First-principles data

Task: estimate the r2SCAN result for the (110) face of cubic CuInNbRh (F-43m, No. 216) (11.1 Å thick film).
Answer: theoretical bandgap energy 0.00 eV

Q: What does MACE-MPA-0 (machine-learned potential) give for H_i^0 in monoclinic C2CsO2 (C2/m, No. 12) (pure-element reservoirs, 40-atom supercell) (remark: doubtful: it relaxed to a cell whose proportions differ from the given one's by over 8%)?
A: The defect formation enthalpy ΔHf is 0.34 eV.

Task: estimate the r2SCAN result for the (010) surface of InGaS2 (P21/m) (5.5 Å film).
Answer: E_vac − E_CBM 3.46 eV

Q: What does PBEsol+DMFT give for a neutral Ir vacancy (site 2 of 2) in Ti2Ir2CoCuAl2 (P-4m2) (32-atom cell)?
A: The largest local d moment surviving at long times in the paramagnet is 0.896 μ_B and the maximum instantaneous local moment of a d shell is 1.578 μ_B.

Task: estimate the r2SCAN result for the (101) face of tetragonal Ba4PSn (P4/mmm, No. 123) (4.6 Å thick film).
Answer: electronic DOS in a window of about ±0.2 eV centered on the Fermi energy 1.041 states/eV per atom

Task: estimate the r2SCAN result for Rh5Ge3 (Pbam).
Answer: V/N 14.2 Å³/atom

Task: estimate the MACE-MPA-0 (machine-learned potential) result for Hf_Sc in rhombohedral NiRu3Sc2 (R-3m, No. 166) (1/8 substitution).
Answer: energy of substitution -0.08 eV

Q: What does PBEsol give for Ag substituting for Ru (next to 6 Cu and 6 Ru) in Ru2Ni2Cu3 (R3m) (12.5% Ag)?
A: The electronic DOS in a window of about ±0.4 eV centered on the Fermi energy is 0.973 states/eV per atom.